{"formula": "MnMg4S5", "sg": "C2/m", "xc": "r²SCAN", "energy above the ground-state hull [meV per atom]": 15, "cohesive energy per atom [eV per atom]": 4.03, "crystallographic density D_x [g/cc]": 2.95}
{"formula": "Ir5Cr", "sg": "Cmmm", "xc": "r²SCAN", "stiffness matrix element C11 [GPa]": 554, "stiffness matrix element C12 [GPa]": 211, "stiffness matrix element C13 [GPa]": 224, "stiffness matrix element C22 [GPa]": 543, "stiffness matrix element C23 [GPa]": 208, "stiffness matrix element C33 [GPa]": 558}
{"formula": "RhY2Si3", "sg": "P6_3/mmc", "xc": "r²SCAN", "ε″ (interband, 3 eV)": 14, "ε″ (interband, 5 eV)": 9.3}
{"formula": "ZrW6Mo5", "sg": "Immm", "xc": "r²SCAN", "partial DOS of Zr 4d states at E_F per eV and Zr atom": 0.29, "partial DOS of W 5d states at E_F per eV and W atom": 0.36, "partial DOS of Mo 4d states at E_F per eV and Mo atom": 0.37}